Simulation summary

single-layer PtS2 supported on Ca2N was studied in r²SCAN+rVV10 with HSE06 band edges (remark: the sheet didn't stay whole; this method failed a lab check: a barrier's change between two contacts, against spectra), where its E_c − E_F at the interface equals 0.936 eV and its E_F − E_v at the interface equals 1.71 eV.
Within r²SCAN with HSE06 band edges, Rh on top of Ge (100) is found to have an E_c − E_F at the interface of 0.656 eV and an E_F − E_v at the interface of -0.00333 eV. When Rh on Ge is measured, the Schottky barrier for electrons is 0.4 eV (300 K, n-type, highest reported value).
P42/mnm MoO2(100) on R-3c Al2O3(0001) was studied in r²SCAN+rVV10 with HSE06 band edges (remark: this method failed a lab check: a barrier's change between two metals on one substrate), where its E_c − E_F at the interface equals 6.59 eV and its E_F − E_v at the interface equals 1.61 eV.
Within r²SCAN+rVV10 with HSE06 band edges, the LaNi2 (110) [Fd-3m]/Sr2SnS4 (100) [Ama2] contact (remark: this method failed a lab check: a barrier's change between two metals on one substrate) is found to have an E_c − E_F at the interface of 0.583 eV and an E_F − E_v at the interface of 3.00 eV.
Im-3m W(110) on Cm ScAl3N4(010) [wurtzite (11-20)] was studied in r²SCAN+rVV10 with HSE06 band edges (remark: this method failed a lab check: a barrier's change between two metals on one substrate), where its E_c − E_F at the interface equals 2.22 eV and its E_F − E_v at the interface equals 2.82 eV.
Within r²SCAN with HSE06 band edges, TiN on CdTe(001) (remark: this method failed a lab check: a barrier's change between two contacts on one III–V crystal; this method failed a lab check: a barrier's change between two nitrides or other such compounds on Si or Ge) is found to have an E_c − E_F at the interface of 0.380 eV and an E_F − E_v at the interface of 0.863 eV.
P42/mnm TaO2(100) on F-43m AlSb(111)B was studied in r²SCAN+rVV10 with HSE06 band edges (remark: this method failed a lab check: a barrier's change between two metals on one substrate), where its E_c − E_F at the interface equals 1.37 eV and its E_F − E_v at the interface equals 0.185 eV.
the ThIr5 (0001) [P6/mmm]/WSe2 (0001) [P63/mmc] contact was studied in r²SCAN+rVV10 with HSE06 band edges (remark: this method failed a lab check: a barrier's change between two metals on one substrate), where its E_c − E_F at the interface equals 0.704 eV and its E_F − E_v at the interface equals 0.712 eV.
Within r²SCAN+rVV10 with HSE06 band edges, P21/c MoO2(010) on P63/mmc MoTe2(0001) (remark: this method failed a lab check: a barrier's change between two metals on one substrate) is found to have an E_c − E_F at the interface of 0.988 eV and an E_F − E_v at the interface of 0.220 eV.
Within r²SCAN+rVV10 with HSE06 band edges, Fm-3m La(100) on P63mc BeO(10-10) (remark: this method failed a lab check: a barrier's change between two metals on one substrate) is found to have an E_c − E_F at the interface of 3.96 eV and an E_F − E_v at the interface of 5.63 eV.
Within r²SCAN+rVV10 with HSE06 band edges, the Pt6Si5 (001) [P21/m]/Ar (111) [Fm-3m] contact (remark: this method failed a lab check: a barrier's change between two metals on one substrate) is found to have an E_c − E_F at the interface of 4.25 eV and an E_F − E_v at the interface of 6.16 eV.
PtSi on top of CdSe (000-1) was studied in r²SCAN with HSE06 band edges (remark: this method failed a lab check: a barrier's change between two contacts on one III–V crystal; this method failed a lab check: a barrier's change between two nitrides or other such compounds on Si or Ge), where its E_c − E_F at the interface equals -0.225 eV and its E_F − E_v at the interface equals 1.64 eV.
Within r²SCAN+rVV10 with HSE06 band edges, the PtSe2 (0001) [P-3m1]/Li2Te (110) [Fm-3m] contact, coincidence cell 2 (remark: this method failed a lab check: a barrier's change between two metals on one substrate) is found to have an E_c − E_F at the interface of 2.26 eV and an E_F − E_v at the interface of 0.656 eV.
the YGa2 (11-20) [P6/mmm]/MgO (100) [Fm-3m] contact, coincidence cell 2 was studied in r²SCAN+rVV10 with HSE06 band edges (remark: this method failed a lab check: a barrier's change between two metals on one substrate), where its E_c − E_F at the interface equals 3.38 eV and its E_F − E_v at the interface equals 3.31 eV.
Within r²SCAN+rVV10 with HSE06 band edges, the In (101) [I4/mmm]/Cs2PtC2 (10-10) [P-3m1] contact (remark: this method failed a lab check: a barrier's change between two metals on one substrate) is found to have an E_c − E_F at the interface of 1.38 eV and an E_F − E_v at the interface of 0.132 eV.
Within r²SCAN+rVV10 with HSE06 band edges, the ZrTe3 (001) [P21/m]/GaAs (110) [F-43m] contact (remark: this method failed a lab check: a barrier's change between two metals on one substrate) is found to have an E_c − E_F at the interface of 1.29 eV and an E_F − E_v at the interface of 0.0169 eV.